Simulation summary

| Crystal | Symmetry | Case | Theory | Remark | Result |
|---|---|---|---|---|---|
| monoclinic ordered In<sub>0.125</sub>Al<sub>0.875</sub>N | Cm | O<sub>i</sub>, an ordered alloy, with the pure elements as reservoirs | r2SCAN with HSE06 band edges | a lower state may be missing; not checked against measurements | E<sub>form</sub> (E<sub>F</sub> at midgap) 0.47 eV |
| beta-gallium oxide | - | Ti<sub>Ga</sub>–F<sub>O</sub> complex, charge +1, spin 1/2, on the O site with 3 Ga at a mean 1.91 Å and the Ga site with 6 O at a mean 2.00 Å, about C1 symmetry, nucleus: Ga with 5 O at 1.91 to 2.00 Å, 3.25 Å from the atom with the most spin | HSE06 | - | nuclear quadrupole coupling constant (NQCC) of gallium-69 29.3 MHz; EFG asymmetry parameter η 0.06; integrated spin magnetization in the atom's Voronoi volume 0.002 electrons; PAW-sphere s spin population of the atom 0.002 electrons; N<sub>p</sub>↑ − N<sub>p</sub>↓ in the atom's PAW sphere 0.001 electrons |